Computed values

At the DFT-r2SCAN level, K3LiAs2O7 in C2221 shows an O 2p electron count per atom (filled states) of 5.1 and a normalized first moment of the occupied O 2p projected density of states about the VBM of -1.61 eV. According to r2SCAN+U, Pb2MnWO6 in Fm-3m has a W 5d electron count per atom (filled states) of 3.0, a normalized first moment of the occupied W 5d projected density of states about the VBM of -5.68 eV, an O 2p electron count per atom (filled states) of 5.0 and a normalized first moment of the occupied O 2p projected density of states about the VBM of -3.72 eV.